1. the gas-phase protolysis VCl4 + CH3OH → V(CH3O)Cl3 + HCl: ωB97X-D3(BJ) H-Cl distance (new bond in the second product) 1.28 Å, H-Cl Mayer bond order (new bond in the second product) 0.99